Computed values

crystal & symmetry & case & method & remark & result \\
\hline
gaseous MoCl2(PMe3) & - & name: dichloro(trimethylphosphine)molybdenum & binary-encounter-Bethe (BEB) theory on G0W0 levels//ωB97X-D3(BJ) & not checked against measurements & total EI cross section (8 eV) 0.0879 Å²; total EI cross section (10 eV) 0.724 Å²; total EI cross section (12 eV) 2.33 Å²; total EI cross section (15 eV) 5.99 Å²; total EI cross section (20 eV) 12.3 Å²; total EI cross section (30 eV) 20.5 Å² \\
Ga3AlP4 & P-43m & Sn on Al's site, an ordered alloy & DFT-HSE06 & - & r$_{min}$(Sn–P), charge state q = +1 2.48 angstrom; off-center displacement of Sn (charge state +1) 0.00 angstrom \\
amorphous In-Zn oxide (In:Zn = 1:2) & - & O atom (bonded to 4 Zn; 3.01 Å from the defect) at an O vacancy holding one H (charge -1; as H on metal; the missing O was bonded to 2 In and 2 Zn; nearest metals Zn at 1.9 Å, In at 1.9 Å, Zn at 2.4 Å, In at 2.6 Å and Zn at 3.0 Å) & LAK on r²SCAN geometries & such values missed their lab check; a learned potential made the glass; it may ionize in a larger cell; metals trap two of the electrons, and in HSE06 such forms are almost never as stable as charge +1 & ¹⁷O quadrupolar coupling constant C_Q -3.59 MHz \\
HfF$_4$($\bar{1}$11) slab & - & top Hf atom (originally bonded to 6 F) carrying 2 H (the surface has 2 F fewer), surface area of 1.78 nm² per cell & r²SCAN+rVV10 & - & net Bader charge on the Hf atom 2.76 e; Q$_{Bader}$(ligands, total) -1.09 e; distance the Hf atom is displaced outwards -0.33 angstrom; d$_{min}$(Hf–surface) 2.09 angstrom; number of unbroken bonds between the Hf atom and the surface 3 \\
gas-phase abstraction WH2Cp2 + O → WHCp2 + OH & - & - & transition-state theory with Eckart tunneling on PBE0-D3(BJ)//ωB97X-D3(BJ) & not checked against measurements; in ωB97M-V at 300 °C it's limited by collisions, so only an upper bound; the pair may lose H2 instead; overstated, as the saddle lies below the reactants; the pair may be trapped as a complex; strong spin-orbit coupling is left out & log₁₀ of the second-order rate constant (cm³ molecule⁻¹ s⁻¹) in the infinite-pressure limit at 100 °C -9.2; log₁₀ of the second-order rate constant (cm³ molecule⁻¹ s⁻¹) in the infinite-pressure limit at 200 °C -9.2; log₁₀ of the second-order rate constant (cm³ molecule⁻¹ s⁻¹) in the infinite-pressure limit at 300 °C -9.2; log₁₀ of the second-order rate constant (cm³ molecule⁻¹ s⁻¹) in the infinite-pressure limit at 400 °C -9.1 \\
hydroxylated (101) surface of α-cristobalite SiO$_2$, 4.9 OH nm⁻², all single silanols & - & reaction O-SiHCl2* + H2O → O-SiHCl(OH)* + HCl (co-reactant's ligand exchange; following O-H* + SiHCl3 → O-SiHCl2* + HCl; the grafted Si is bonded to one O of the surface), A = 1.63 nm² per surface cell & transition-state theory on r²SCAN+rVV10 & this method missed its lab check on barriers & log10[k(300 °C)/s⁻¹], starting from the adsorbed state 8.3; log10[k(400 °C)/s⁻¹], starting from the adsorbed state 8.9 \\
diamond (C) & - & substitutional Ni atom ($\mathrm{Ni_{C}}$), charge state 0, S = 1, approximately C_3v symmetry & r²SCAN on HSE06 geometries & - & N↑ − N↓ summed over all C atoms 1.22 electrons; N↑ − N↓ summed over all Ni atoms 0.78 electrons \\
reaction Ir(C2H4)2(acac)* → Ir(CH3C(O)CC(CH3)O)(C2H4)2* + H* on Ir(111) precovered with 7.4 O per nm² & - & 1.61 nm² cell, acac: acetylacetonate & harmonic transition-state theory on rev-vdW-DF2 & this method missed its lab check on clean surfaces' barriers; may be too fast, as any rise to the separated fragments isn't counted & decadic logarithm of the forward rate coefficient in s⁻¹ at 200 °C 0.6; decadic logarithm of the forward rate coefficient in s⁻¹ at 300 °C 3.0; decadic logarithm of the forward rate coefficient in s⁻¹ at 400 °C 4.7; log10 of the probability of reaction per impinging gas molecule at 300 °C, provided the layer does not block it -4.5 \\
diamond cubic Si & Fd$\bar{3}$m & substitutional In atom complexed with a substitutional Pt atom ($\mathrm{In_{Si}}$–$\mathrm{Pt_{Si}}$), spin state with total moment 1 μB for defect charge 0 and 0 μB for defect charge -1 & DFT-HSE06 & other motions may carry the capture; such barriers missed their lab check, and real ones can be far lower & E$_b$ (Marcus), hole capture, q = -1 0.43 eV \\
θ-Al2O3 & C2/m & F on O's site, on the O site with 3 Al neighbours at a mean 1.79 Å, net spin 0 μB at charge +1 and 1 μB at charge 0, in a metastable form at charge +1 & HISS & one charge is never the lowest (negative U); from an extrapolated curve; such values missed their lab check & Franck–Condon energy E$_{FC}$ in final charge state 0, from the ground-state geometry of initial charge state +1 2.92 eV; Huang–Rhys factor in charge state 0, starting from the geometry of charge state +1 49 \\
wurtzite BeO & P6$_3$mc & B dopant on a Be site complexed with a B dopant on a Be site ($\mathrm{B_{Be}}$–$\mathrm{B_{Be}}$), net charge -2 e & DFT-r2SCAN & such values missed their lab check, which had only other elements & Be 1s binding energy shift relative to defect-free bulk in the initial-state approximation (single atom 3.4 Å from the defect centre) -1.61 eV; Be 1s binding energy shift relative to defect-free bulk in the initial-state approximation (single atom 3.5 Å from the defect centre) -0.40 eV; Be 1s binding energy shift relative to defect-free bulk in the initial-state approximation (single atom 3.6 Å from the defect centre) -0.87 eV \\
the reaction HCHO* → HCO* + H* on Al-terminated D023-ZrAl3(110) & - & - & harmonic transition-state theory on optB88-vdW//rev-vdW-DF2 & the same calculation in rev-vdW-DF2 missed its lab check on barriers & decadic logarithm of the forward rate coefficient in s⁻¹ at 200 °C 2.2; decadic logarithm of the forward rate coefficient in s⁻¹ at 300 °C 4.0; decadic logarithm of the forward rate coefficient in s⁻¹ at 400 °C 5.4; log10(k$_{rev}$/s⁻¹) at 300 °C, per site at unit coverages 7.2; log10 of the reaction probability per incident gas molecule at 300 °C 0.0 \\
gaseous WCp2 & - & name: bis(cyclopentadienyl)tungsten & binary-encounter-Bethe (BEB) theory on G0W0 levels//ωB97X-D3(BJ) & not checked against measurements & total EI cross section (50 eV) 32.1 Å²; total EI cross section (70 eV) 32.9 Å²; total EI cross section (100 eV) 31.4 Å²; total EI cross section (200 eV) 24.3 Å²; total EI cross section (500 eV) 14.0 Å²; total EI cross section (1000 eV) 8.42 Å² \\
amorphous ternary oxide containing indium and gallium in a mole ratio of 1 to 5 & - & Ga atom (with a share of the trapped electrons; neighbours O at 1.86, 1.90 and 1.99 Å; nearest metal Ga at 2.41 Å; 3.02 Å from the defect) at interstitial H (charge -1; as a hydroxyl; nearest metals Ga at 2.6 Å, Ga at 2.7 Å, Ga at 2.8 Å, Ga at 2.9 Å and Ga at 3.0 Å) & DFT-r2SCAN & such values missed their lab check; a learned potential made the glass; metals trap two of the electrons, and in HSE06 such forms are almost never as stable as charge +1; includes a lasting rearrangement of the glass & ⁷¹Ga quadrupolar coupling constant C_Q -25.8 MHz; asymmetry η$_Q$ of the quadrupole coupling tensor 0.81 \\
β-Si$_3$N$_4$(0001) with surface group densities of 6.0 nm⁻² for OH and 6.0 nm⁻² for NH & - & etch step (*N)SiF3 + HF(g) → *NH + SiF4(g) (HF breaking the last Si-N back bond, with a neighbouring group of the surface as the proton's relay; once the site has reacted with 2 HF), simulation cell of 1.50 nm² & HSE06-D3(BJ)//r²SCAN+rVV10 & not checked against measurements; a better way to the gas may need less; the surface is metastable, as it has a lower form & desorption energy of the gas-phase product 0.39 eV \\
w-AlN & - & Hf dopant on an Al site complexed with a Ti dopant on an Al site ($\mathrm{Hf_{Al}}$–$\mathrm{Ti_{Al}}$), most stable configuration of each charge state & DFT-r2SCAN & its two charges lie on unlike sites or axes; not checked against measurements & ε(+/0) − E$_v$ 3.54 eV; ∂(ε(+1/0) − E$_{VBM}$)/∂P 11 meV/GPa; pressure dependence of the (+1/0) level depth below E$_C$, d(E$_C$ − E$_T$)/dP 32 meV/GPa \\
NiSi(010) surface step CH$_2$CN(ad) → CHCN(ad) + H(ad) (Ni/Si-terminated, cell edges b < a < c) & - & - & rev-vdW-DF2 & not checked against measurements & surface reaction energy ΔE, each adsorbate in its own cell 0.40 eV \\
monoclinic HfO2 & P21/c & F on O's site next to Lu on Hf's site, on the O site with 3 Hf neighbours at a mean 2.08 Å, net spin 0 μB at charge 0 and 1 μB at charge -1 & HISS & depends on the cell's size; the host also self-traps holes; such values missed their lab check & emission bandwidth at 0 K for hole capture by a center of charge -1 0.57 eV \\
amorphous Ta$_2$O$_5$ with a surface OH concentration of 4.7 × 10¹⁴ cm⁻² & - & etch step *Ta + *OH + HF(g) + HF(g) → *Ta-F + HF(g) + H2O(g) (HF turning OH into H2O, with a second HF as the proton's relay), at a site with one Ta that starts bonded to O at 1.88, O at 1.89, O at 1.90, O at 1.91 and O at 2.05 Å, 1.27 nm² cell & rev-vdW-DF2//r²SCAN+rVV10 & not checked against measurements; one patch of a glass that a learned potential made; the surface is metastable, as it has a lower form & co-adsorption energy of the two reactant molecules (negative if bound) -1.34 eV; reaction energy from separated reactants to separated products -0.41 eV; net energy change from separated reactants to separated products at the best site located -0.52 eV; reaction energy from separated reactants to adsorbed products -1.60 eV; total desorption energy of the two gaseous products 1.19 eV \\
gas-phase abstraction Pt(MeCp)(CH3)3 + CF3 → Pt(MeCp)(CH2)(CH3)2 + CHF3 & - & - & transition-state theory with Eckart tunneling on PBE0-D3(BJ)//ωB97X-D3(BJ) & not checked against measurements & log₁₀ of the second-order rate constant (cm³ molecule⁻¹ s⁻¹) in the infinite-pressure limit at 100 °C -16.0; log₁₀ of the second-order rate constant (cm³ molecule⁻¹ s⁻¹) in the infinite-pressure limit at 200 °C -15.8; log₁₀ of the second-order rate constant (cm³ molecule⁻¹ s⁻¹) in the infinite-pressure limit at 300 °C -15.6; log₁₀ of the second-order rate constant (cm³ molecule⁻¹ s⁻¹) in the infinite-pressure limit at 400 °C -15.4 \\
metal-insulator-metal structure with Pt(111) electrodes and an amorphous SiO$_2$ dielectric & - & Si atom (bonded to 4 O at 1.61 to 1.62 Å; 4.3 Å into the amorphous SiO2 from the electrode's outer plane) in a stack & r²SCAN ΔSCF & atoms' shifts narrowly missed their lab check; one small model of the interface; the stack has a lower, rebuilt form; the oxide's binding energies are probably too high & Si 2p BE (vs. E$_F$, calibrated to one measured line) 103.02 eV \\
ordered Mg$_{0.25}$Zn$_{0.75}$Se & P$\bar{4}$3m & Sn dopant on a Se site ($\mathrm{Sn_{Se}}$), ordered phase of the alloy & DD-RSH-CAM & - & ε(+/0) − E$_v$ 1.57 eV; E$_c$ − ε(+/0) 1.81 eV; ε(0/-) − E$_v$ 2.33 eV; E$_c$ − ε(0/-) 1.04 eV \\
gaseous LaCl3(CO) & - & name: carbonyltrichlorolanthanum & ωB97X-D3(BJ) & - & Hirshfeld atomic charge of La 0.83 e; Hirshfeld charge per Cl atom -0.33 e; Hirshfeld charge of the carbonyl ligand 0.17 e \\
a-InGaZnO$_4$ with OH coverage of 6.9 nm⁻² & - & surface O atom (bonded to Zn and Ga, and to Ti of the adsorbate; 0.5 Å below the adsorbate-free surface's top heavy atom) beside the adsorbed product of the step O-Ti(NMe2)3* + H2O → O-Ti(NMe2)2(OH)* + HNMe2 (earlier: Ti(NMe2)4 binds at O-H and loses NMe2 as HNMe2), at a coverage of 0.86/nm² & HSE06 ΔSCF on r²SCAN+rVV10 geometries & its lab check passed, but had no case like this; one small patch, and a learned potential made the glass; the surface is metastable, as it has a lower form; the product may have lower forms & E$_B$(O 1s) (adsorbate-free surface E$_{vac}$ = 0, calibrated to one experimental line) 534.61 eV; O 1s binding energy shift relative to the substrate peak 0.07 eV \\
amorphous multicomponent oxide with In, Ga and Zn cations in a mole ratio of 2:1:2 & - & O atom (bonded to 2 Ga and 1 Zn; 2.65 Å from the defect) at an O vacancy holding one H (charge +1; as H on metal; the missing O was bonded to 2 In and 1 Zn; nearest metals In at 2.0 Å, Zn at 2.1 Å, In at 2.1 Å, Zn at 2.9 Å and Ga at 3.6 Å) & LAK on r²SCAN geometries & such values missed their lab check; a learned potential made the glass & ¹⁷O quadrupolar coupling constant C_Q 5.76 MHz \\
amorphous ternary oxide containing gallium and zinc in a mole ratio of 1 to 2 & - & Ga atom (bonded to 4 O; 3.76 Å from the defect) at an O vacancy with one H 2.6 Å away (charge -1; as H on metal; the missing O was bonded to 4 Zn; the metals nearest to the vacant site are Zn at 1.5 Å, Zn at 1.6 Å, Zn at 1.8 Å, Zn at 2.1 Å and Zn at 3.5 Å) & LAK on r²SCAN geometries & such values missed their lab check; a learned potential made the glass; metals trap two of the electrons, and in HSE06 such forms are almost never as stable as charge +1 & ⁷¹Ga quadrupolar coupling constant C_Q 19.1 MHz \\
monoclinic (P21/c) HfO2 with Sr on 3.12% of the cation sites and Nb on 6.25% of the cation sites & - & stress-free, one quasi-random Hf29Nb2SrO64 cell & HSE06 on r²SCAN+rVV10 geometries & not checked against measurements & energy above the polar orthorhombic phase (Pca2_1) -61.8 meV per formula unit \\
amorphous ternary oxide containing indium and gallium in a mole ratio of 3 to 1 & - & Ga atom (bonded to 4 O at 1.82 to 1.90 Å), no defects, quench #5 & r²SCAN with semicore states & such values missed their lab check; a learned potential made the glass & ⁷¹Ga quadrupolar coupling constant C_Q -11.1 MHz \\
Ar at the coincidence-site interface joining Mo(110) to TiN(001) & - & areal solute density 1/0.84 nm⁻², commensurate 12:10 surface cells, θ = 26.2°, ε(TiN) = -1.9%, -4.1% & DFT-r2SCAN & not checked against measurements; an idealized interface, with no sites tried inside the TiN & E$_{seg}$ at the most favorable segregation site, relative to a substitutional site in bulk Mo (negative if bound) -3.51 eV \\
reaction Mo(Cp)* → Mo* + (Cp)* on Mo/Si-terminated tetragonal MoSi2(110) & - & - & rev-vdW-DF2 & this method missed its lab check; DFT didn't follow the whole path & energy barrier for the surface reaction from the adsorbed initial state 2.09 eV \\
GaP & F$\bar{4}$3m & copper on the gallium sublattice at the Ga-core 30° Shockley partial dislocation, Burgers vector 1/6⟨112⟩, line along ⟨110⟩, glide plane (111), core structure: glide set, with its core atoms paired along the line, one defect per 15.4 Å of line & HSE06 on r²SCAN geometries & the same calculation in r2SCAN missed its lab check in Si & binding energy to the dislocation (positive = attractive) at a Fermi level 0.71 eV above the VBM 1.69 eV; binding energy to the dislocation (positive = attractive) at a Fermi level 1.96 eV above the VBM -0.09 eV \\
gaseous GaH2(hmds) & - & name: (bis(trimethylsilyl)amido)dihydridogallium & ωB97M-V//ωB97X-D3(BJ) & - & gallium 4p content of the orbital containing the added electron in the relaxed negative ion 63 %; gallium 4s content of the orbital containing the added electron in the relaxed negative ion 15 %; hydrogen 1s content of the orbital containing the added electron in the relaxed negative ion 10 %; nitrogen 2p content of the orbital containing the added electron in the relaxed negative ion 5 %; √⟨r²⟩ of the excess-electron orbital at the anion's equilibrium structure 2.1 angstrom \\